Simulation summary

reaction AlH(N(CH3)2)2* → AlH(N(CH3)2)* + N(CH3)2* on Al-terminated Al3Ta(110) by optB88-vdW//rev-vdW-DF2 (remark: the same calculation in rev-vdW-DF2 missed its lab check) -> intrinsic activation energy of the surface step, from the adsorbed reactant 1.04 eV, apparent activation energy relative to the gas-phase reactant -1.97 eV
InMe3 adsorbed on Si(100)-(2×1), with one H on each dimer atom, undissociated, 0.85 molecules/nm² by ωB97M-V//r2SCAN+rVV10 (remark: not checked against measurements; at best metastable, as a reacted form is lower in r2SCAN+rVV10) -> adsorbate binding energy E_b (more negative = stronger binding) -0.56 eV